C14H13BrO3 (No. 2) was studied in r2SCAN+rVV10, where its energy separation between the two highest valence bands equals 0.00 eV.
Ca6RhPt (No. 38) was studied in r2SCAN+rVV10, where its volume-specific absorption cross-section σ_abs/V of a small sphere in H₂O (400–700 nm) equals 38 μm²/μm³ and its volume-specific absorption cross-section σ_abs/V of a small sphere in H₂O (700–1350 nm) equals 6.6 μm²/μm³.